| Compound | Space group | Method | Total magnetic moment per atom [Bohr magnetons per atom] |
|---|---|---|---|
| Tl8HfMo6O24 | #12 | r2SCAN meta-GGA | 0.00 |
| Sc2TeSe | R-3m | r2SCAN meta-GGA | 0.00 |
| BaFe7Sc15InS32 | #8 | r2SCAN meta-GGA | 0.07 |
| CsCu2VTe4 | #28 | r2SCAN meta-GGA | 0.00 |